NaSbSe2 [R-3m] by r2SCAN => heat of formation -0.72 eV/atom
YBiNb2O8 (yttrium bismuth niobium oxide) [P2] by r2SCAN+rVV10 => heat of formation -2.92 eV/atom
(H3O)GeCl3 [R3] by r2SCAN+D4 => heat of formation -0.93 eV/atom
CaIn2Se4 [R-3m] by r2SCAN+rVV10 => heat of formation -1.10 eV/atom
K4Hf3Se14 (potassium hafnium selenide) [C2/c] by r2SCAN+rVV10 => heat of formation -1.15 eV/atom
CsB3H8 [Fmm2] by r2SCAN => heat of formation -0.27 eV/atom
NaCu2S2 (sodium copper sulfide) [R-3m] by r2SCAN+rVV10 => heat of formation -0.61 eV/atom
RbOs2P2 (rubidium osmium phosphide) [I4/mmm] by r2SCAN+rVV10 => heat of formation -0.42 eV/atom